Simulation summary

* GeSb2Te4 [R3m], sheet, 2 layers: rev-vdW-DF2 (remark: doubtful) WF 4.40 eV
* Ca3Cu2O4Cl2 [I4/mmm], (101) surface, 7.6 Å film: DFT-PBE WF 5.36 eV
* GaSe, neutral Se-on-Ga antisite in a sheet, 36-atom cell: DFT-PBEsol (remark: doubtful) WF 5.07 eV
* PtNiSi2, (010)-oriented film, thickness ≈ 11 Å, indices referred to the ordered cell, Ge substituted for the outermost Si: DFT (LDA) WF 4.94 eV